DFT results

Formula & Space group & Case & Method & Remark & Result \\
\hline
Sn$_{5}$C$_{4}$Ge & Cm & neutral Sn monovacancy (VSn) (site 5 of 5), 30-atom cell & rVV10 & - & DOS within ~0.4 eV of E$_{F}$ 0.263 states/eV per atom \\
Li5Bi & R32 & - & DFT-PBEsol & - & DOS within ~0.4 eV of E$_{F}$ 0.398 states/eV per atom \\
GeSi$_{3}$C$_{3}$Sn & P3m1 & In-for-Ge substitution (InGe), 1 in 4 & DFT (r2SCAN) & - & DOS within ~0.4 eV of E$_{F}$ 0.191 states/eV per atom \\
AlAg & P4/mmm & - & MS2 & - & DOS within ~0.4 eV of E$_{F}$ 0.356 states/eV per atom \\
La$_{2}$Al$_{3}$Si & P$\bar{6}$m2 & neutral Si monovacancy (VSi), 24-atom cell & DFT-PBEsol & - & DOS within ~0.4 eV of E$_{F}$ 0.611 states/eV per atom \\
HfNbTi$_{2}$O$_{8}$ & Cmm2 & - & DFT (r2SCAN) & doubtful & DOS within ~0.4 eV of E$_{F}$ 0.296 states/eV per atom; spin polarization near the Fermi level 70.10 % \\
TiSi & Cmmm & W substituting for Ti, 1 in 16 & r2SCAN+SOC & - & DOS within ~0.4 eV of E$_{F}$ 0.556 states/eV per atom \\
WVS2Se2 & P-6m2, #187 & Sb on the S site, 1 out of 8 & PBE+D3(BJ) & - & DOS within ~0.4 eV of E$_{F}$ 0.425 states/eV per atom; spin polarization near the Fermi level -12.74 %; total spin moment per cell 3.14 μ_B; largest atomic spin magnetic moment 0.763 μ_B \\
LaB$_{6}$ (lanthanum hexaboride) & Pm$\bar{3}$m & neutral B self-interstitial (B$_\text{i}$), 28-atom cell & DFT (r2SCAN) & - & DOS within ~0.4 eV of E$_{F}$ 0.130 states/eV per atom \\
Mo$_{4}$Cr$_{4}$CN$_{7}$ & P3m1 & Cu-for-Cr substitution (CuCr) (site 3 of 4), 25% Cu & DFT-PBEsol & doubtful & DOS within ~0.4 eV of E$_{F}$ 0.545 states/eV per atom \\
MnNiP & P$\bar{6}$2m & Se-for-P substitution (SeP) (next to 3 Mn and 6 Ni), 11.1% Se & DFT-PBEsol & - & DOS within ~0.4 eV of E$_{F}$ 0.670 states/eV per atom; spin polarization near the Fermi level -43.71 %; total spin moment per cell 19.82 μ_B; largest atomic spin magnetic moment 2.287 μ_B \\
Co$_{7}$AuIn$_{4}$ & P2/m & Zn-for-In substitution (ZnIn) (next to 1 Au, 10 Co and 3 In), 1 in 8 & DFT-PBEsol & - & DOS within ~0.4 eV of E$_{F}$ 1.201 states/eV per atom; spin polarization near the Fermi level -57.60 %; total spin moment per cell 15.29 μ_B; largest atomic spin magnetic moment 1.915 μ_B \\
WCo$_{2}$Ni$_{2}$Si$_{7}$ & R3m & - & DFT-PBEsol & - & DOS within ~0.4 eV of E$_{F}$ 0.334 states/eV per atom \\
ZrMo2 & I41/amd & neutral Mo vacancy, under -0.8% of biaxial strain in the (001) plane, 24-atom cell & DFT-PBEsol & - & DOS within ~0.4 eV of E$_{F}$ 0.843 states/eV per atom \\
TaNb$_{3}$C$_{2}$N$_{2}$ & Pmm2 & O-for-N substitution (ON) (next to 6 Nb), 25% O & DFT (LDA) & - & DOS within ~0.4 eV of E$_{F}$ 0.467 states/eV per atom \\
hexagonal pentatantalum trisilicide & P6$_{3}$/mcm & - & DFT (r2SCAN) & - & DOS within ~0.4 eV of E$_{F}$ 0.575 states/eV per atom \\
InAlNSb & R3m & Se-for-N substitution (SeN), 14.3% Se & DFT-PBE & - & DOS within ~0.4 eV of E$_{F}$ 0.224 states/eV per atom \\
FeNiP & P$\bar{6}$2m & As-for-P substitution (AsP) (next to 3 Fe and 6 Ni), 11.1% As & DFT-PBEsol & - & DOS within ~0.4 eV of E$_{F}$ 0.643 states/eV per atom; spin polarization near the Fermi level -50.45 %; total spin moment per cell 10.9 μ_B; largest atomic spin magnetic moment 1.323 μ_B \\
Fe$_{4}$Co$_{3}$Pt & P4/mmm & - & optB88-vdW & - & DOS within ~0.4 eV of E$_{F}$ 0.991 states/eV per atom; spin polarization near the Fermi level -68.03 %; largest atomic spin magnetic moment 2.777 μ_B \\
RhCo & R$\bar{3}$m & Ni-for-Co substitution (NiCo), 1 in 16 & DFT-PBEsol & - & DOS within ~0.4 eV of E$_{F}$ 1.431 states/eV per atom; spin polarization near the Fermi level -19.54 %; largest atomic spin magnetic moment 1.731 μ_B \\
Sn$_{3}$Ge & P$\bar{4}$m2 & neutral Sn self-interstitial (Sn$_\text{i}$), under -1.6% of biaxial strain in the (001) plane, 32-atom cell & DFT (r2SCAN) & - & DOS within ~0.4 eV of E$_{F}$ 0.226 states/eV per atom \\
Fe$_{2}$InSb & P$\bar{6}$m2 & P-for-Sb substitution (PSb) (6-fold site), 11.1% P & DFT-PBEsol & - & DOS within ~0.4 eV of E$_{F}$ 0.855 states/eV per atom; spin polarization near the Fermi level -28.69 %; total spin moment per cell 33.57 μ_B; largest atomic spin magnetic moment 2.081 μ_B \\
WMoCuAl$_{5}$ & P4/mmm & neutral W monovacancy (VW), 32-atom cell & DFT (LDA) & - & DOS within ~0.4 eV of E$_{F}$ 0.265 states/eV per atom \\
Ca3ZnCu2O6 & P2/m & N substituting for O (site 3 of 4), 8.33% N & DFT (r2SCAN) & - & DOS within ~0.4 eV of E$_{F}$ 0.248 states/eV per atom \\